Computed values

Task: estimate the DFT-PBEsol result for a neutral Sr-site vacancy (3-fold site) in Sr₄N₂HBr (R-3m) (32-atom simulation cell).
Answer: net magnetic moment of the simulation cell (spin only) 2 μB and maximum spin magnetic moment on a single atom 0.534 μB

Task: estimate the HISS result for Cl on the O site in GdSnO (P4/nmm) (1 out of 8) (remark: doubtful).
Answer: net magnetic moment of the simulation cell (spin only) 56.07 μB